{"formula": "gaseous Zr(CF3)(OMe)3", "case": "name: trimethoxo(trifluoromethyl)zirconium", "xc": "binary-encounter-Bethe (BEB) theory on Hartree-Fock orbitals with an ωB97M-V threshold", "remark": "not checked against measurements; Hartree-Fock's electronic state may differ from DFT's", "σ_ion (total, electron impact, 10 eV) [Å²]": 0.00280, "σ_ion (total, electron impact, 12 eV) [Å²]": 0.180, "σ_ion (total, electron impact, 15 eV) [Å²]": 1.28, "σ_ion (total, electron impact, 20 eV) [Å²]": 4.31, "σ_ion (total, electron impact, 30 eV) [Å²]": 10.6, "σ_ion (total, electron impact, 50 eV) [Å²]": 17.1}
{"formula": "OH-terminated a-WO3 (4.1 OH/nm²) as a model for tungsten native oxide", "case": "reaction Mo(CO)6 → Mo(CO)5* + CO, 1.46 nm² surface unit cell, gas-phase pressure of 10 Pa", "xc": "transition-state theory on HSE06-D3(BJ)//r²SCAN+rVV10", "remark": "r2SCAN+rVV10 missed its lab check on sticking probabilities; an approximate top, which may be no true saddle; one patch of a glass that a learned potential made", "Arrhenius parameter E_a for the rate constant from the adsorbed state at 250 °C [eV]": 1.45, "lg(k/s⁻¹) for the reaction starting from the adsorbed state, 250 °C": -0.8, "decadic logarithm of the reverse reaction rate constant, k in s⁻¹, at 250 °C": 8.4, "log10 of the reactive sticking coefficient at 250 °C": -11.0}
{"formula": "CrB-type HfAl", "sg": "No. 63", "xc": "RPBE//rev-vdW-DF2", "ΔH_f(298 K), harmonic approximation [eV/atom]": -0.398}
{"formula": "gaseous SiFClBr", "case": "name: bromochlorofluorosilyl radical", "xc": "ωB97X-D3(BJ)", "d(Si–F) [angstrom]": 1.594, "d(Si–Cl) [angstrom]": 2.038, "d(Si–Br) [angstrom]": 2.201, "θ(Br–Si–Cl) [deg]": 110, "θ(Br–Si–F) [deg]": 108, "θ(Cl–Si–F) [deg]": 108}
{"formula": "amorphous-phase In2O3", "case": "O atom (bonded to 3 In; 3.41 Å from the defect) at an O vacancy holding one H (charge +1; as H on metal; the missing O was bonded to 3 In; nearest metals In at 1.9 Å, In at 2.3 Å, In at 2.4 Å, In at 3.4 Å and In at 4.0 Å)", "xc": "HSE06 on r²SCAN geometries", "remark": "such values missed their lab check; a learned potential made the glass", "¹⁷O QCC (C_Q) [MHz]": 5.21}
{"formula": "tetragonal barium titanate", "sg": "No. 99", "case": "niobium-for-titanium substitution, under the most favourable growth conditions for the dopant, Δμ_Nb = 0 eV and Δμ_Ti = -1.22 eV relative to the elemental phases", "xc": "r²SCAN with HSE06 band edges + a hydrogenic model with r²SCAN's band mass", "remark": "the perfect host is probably unstable at 0 K; not checked against measurements", "ΔE_f(q = 0) with the Fermi energy at the VBM [eV]": 0.25}
{"formula": "TiN (100), bare", "case": "1,3-dimethylimidazol-2-ylidene adsorbed, lateral cell area: 1.16 nm²", "xc": "RPBE//r²SCAN+rVV10", "remark": "not checked against measurements", "molecular ΔE_ads (negative for binding) [eV]": -0.22}
{"formula": "H/Ru(0001) (1 ML, fcc hollow)", "case": "C atom (in C6H12; bonded to 2 H and 2 C; one of 2 alike) of reacted 3-hexyne (turned into C6H11 (with H from the slab, on H and Ru)), adsorption density 0.99 nm⁻²", "xc": "PBEsol ΔSCF on r²SCAN+rVV10 geometries", "remark": "its lab check passed, but had no case like this; other products may be lower", "C 1s core-level binding energy relative to E_F (calibrated against one experimental peak) [eV]": 284.24}
{"formula": "Ru interstitial defect in hydrogenated a-C with 36 at.% H", "case": "charge 0 e, most stable site in each amorphous cell, cell-averaged", "xc": "r²SCAN", "remark": "this method missed its lab check; the glass is a bond-switching model", "nearest-neighbor distance of Ru [angstrom]": 1.85}
{"formula": "Zr5Pb3Si", "sg": "No. 193", "case": "r2SCAN lattice parameters and atomic positions", "xc": "r²SCAN+SOC + Boltzmann transport with a constant relaxation time", "remark": "the same calculation in r2SCAN missed its lab check on Hall coefficients for a constant mean free path; the mean Hall coefficient's sign depends on the scattering that is assumed", "low-field Hall coefficient R_0 for H ∥ a at T = 295 K [×10⁻¹⁰ m³/C]": -1.03, "ordinary Hall coefficient R_0 in the low-field limit (T = 295 K, H ∥ c, negative for electrons) [×10⁻¹⁰ m³/C]": 3.52, "ordinary Hall coefficient R_0 in the weak-field limit at 295 K, averaged over directions (negative for electron-like carriers) [×10⁻¹⁰ m³/C]": 0.488}
{"formula": "bare Rh(111) surface", "case": "N atom (in C6H18N3Si; bonded to 2 C and Si) of reacted SiH(NMe2)3 (split into C6H18N3Si (on Rh) and H (on Rh)), adsorption density 1.01 nm⁻²", "xc": "r²SCAN+rVV10", "remark": "other products may be lower", "N–C bond length [angstrom]": 1.45, "N–Si bond length [angstrom]": 1.73, "perpendicular height above the outermost heavy atom of the adsorbate-free substrate [angstrom]": 3.5}
{"formula": "gas-phase reaction Al(CH3)ClF → AlCl + CH3F", "xc": "ωB97M(2)//PBE0-D3(BJ)", "remark": "not checked against measurements", "298 K enthalpy of reaction [kJ mol⁻¹]": 334.2}
{"formula": "H-terminated Ge(110) (apart from the reaction site)", "case": "band of the symmetric Ge-H stretch of GeH3 bonded to Ge (one mode per cell) at the reacting site after the step GeH4(g) → GeH3* + H* (at two bonded surface atoms (bare Ge and bare Ge)), lateral cell size 1.4 nm²", "xc": "r²SCAN+rVV10", "remark": "the product may have lower forms", "mean internuclear distance r of the bonds taking part in the stretch [angstrom]": 1.532, "Cartesian harmonic force constant k coupling the two atoms along their bond [eV/Å²]": 15.6}
{"formula": "alpha-alumina", "case": "zirconium-for-aluminum substitution, charge 0, spin 1/2, about C1 symmetry, nucleus: Al with 6 O at 1.84 to 2.01 Å, 3.5 Å from the atom with the most spin", "xc": "HSE", "remark": "the isotropic part lacks core polarization", "principal ²⁷Al hyperfine coupling of smallest magnitude [MHz]": 23.3, "principal ²⁷Al hyperfine coupling of second-largest magnitude [MHz]": 23.7, "largest-magnitude principal component of A(²⁷Al) [MHz]": 27.7}
{"formula": "reaction Ta(Cp)* + H* → Ta* + CpH* on Al-terminated Al3Ta(110)", "xc": "rev-vdW-DF2", "remark": "this method missed its lab check; only an estimate, as no saddle converged", "reaction barrier referenced to the separately adsorbed reactants [eV]": 2.85}
{"formula": "methylated amorphous SiO2 (a model of SiOCH), with 2.8 Si-CH3 and 1.4 OH per nm²", "case": "p-toluidine adsorbed, 1.45 nm² cell", "xc": "transition-state theory on rev-vdW-DF2//r²SCAN+rVV10", "remark": "not checked against measurements; one patch of a glass that a learned potential made; the slab may have a lower form", "Arrhenius activation energy for molecular desorption (250 °C) [eV]": 0.89, "log10 of the rate coefficient for molecular desorption in s⁻¹ at 150 °C": 7.7, "log10 of the rate coefficient for molecular desorption in s⁻¹ at 250 °C": 9.8, "log10 of the rate coefficient for molecular desorption in s⁻¹ at 350 °C": 11.1, "log10 of the rate coefficient for molecular desorption in s⁻¹ at 450 °C": 12.1}